Q: What does r²SCAN+rVV10 give for stannite-type SnHgCu2Te4?
A: The density is 6.68 g/cm³, the energy above competing phases is 2 meV/atom, the cohesive energy is 2.98 eV/atom and the states at Fermi level is 0.03 per eV per atom.
Measurements on it find a density of 6.81 g/cm³ (tetragonal, calculated from lattice parameters, X-ray diffraction).

Task: estimate the DFT (r2SCAN) result for Ir2TaGa in P4/mmm.
Answer: density 17.45 g/cm³, energy above competing phases 195 meV/atom, cohesive energy 6.72 eV/atom and states at Fermi level 0.55 per eV per atom